Computed values

rev-vdW-DF2 run on WMoTe4 [Amm2] finished: lowest zone-center optical phonon frequency (negative if imaginary) = 77.31 1/cm